DFT results

PBEsol on HSE06 geometries run on m-zirconium dioxide, vacant Zr site, charge -1, spin 1/2, about C1 symmetry, nucleus: Zr with 7 O at 2.03 to 2.29 Å, 3.13 Å from the atom with the most spin (remark: the state is in doubt) finished: CQ(⁹¹Zr) = 20.5 MHz, N↑ − N↓ in the atom's Voronoi cell = 0.003 electrons